Calculated properties

| formula | case | functional | remark | net Mo growth per cycle (100 °C) [atoms/nm²] | net Si growth per cycle (100 °C) [atoms/nm²] | net Mo growth per cycle (200 °C) [atoms/nm²] | net Si growth per cycle (200 °C) [atoms/nm²] | net Mo growth per cycle (300 °C) [atoms/nm²] | net Si growth per cycle (300 °C) [atoms/nm²] |
|---|---|---|---|---|---|---|---|---|---|
| thermal-mode ALD of Mo5Si3, step 1 MoO2Br2, step 2 SiH4, step 3 H2, on the Si-terminated Mo5Si3(110) growth surface | doses: 10 Pa for 2 s then 100 Pa for 10 s then 100 Pa for 10 s, with 5 s purges | a mean-field microkinetic model on RPBE//rev-vdW-DF2 (worse than guessing on published processes) | this model missed its lab check; some by-products' volatility is assumed; saturation is unsure, as dense layers rebuild the surface; no growth of Mo5Si3, with solid SiO2 favoured; that may be false, as this functional puts deposition too far uphill | 0.0053 | 0.011 | 0.00 | 0.00 | 0.00 | 0.00 |